Computed values

Task: estimate the HSE06 result for the (110) surface of Mg2CdN2 [I4/mmm] (4.4 Å film).
Answer: electron affinity (EA) 3.25 eV

Q: What does LDA give for a MgZn₃SeTe₃(010) slab [Cm] (thickness t = 4.3 Å)?
A: The electron affinity (EA) is 3.17 eV.